First-principles data

MoF3 in Pm-3m, bands: r2scan by constrained RPA (on r2SCAN's bands without spin) => cRPA Hubbard U for the frontier d bands 6.3 eV, Hund's exchange JH of the frontier d bands from constrained RPA 0.41 eV, cRPA U/W ratio of the frontier d bands 3.36, energy cost of moving an electron between two ions divided by the hopping broadening of its orbitals 3.89